Simulation summary

crystal, space group, case, functional, result, lab value
Sb4SiS8, No. 216, -, MACE-MPA-0 (machine-learned potential), E_form -0.3 eV per atom, -
(100)-oriented Ruddlesden-Popper strontium orthotitanate surface, -, 5.8 Å slab, HISS, ionization potential 5.1 eV, -
B3 aluminum phosphide, -, -, HSE06, "longitudinal sound velocity vl (polycrystalline) 8.245 km s⁻¹; speed of sound (shear waves, polycrystal) 4.680 km s⁻¹; Debye temperature ΘD from the average sound velocity 566.3 K", Debye temperature 687 K (300 K)
CaMg2V2O8, No. 160, -, r2SCAN, E_onset (α = 10 μm⁻¹) 3.818 eV; 589 nm reflectivity 14.09 %; optical constant n at 589 nm 2.202; k at 589 nm 0.000; optical constant n at 193 nm 2.036; k at 193 nm 1.184, -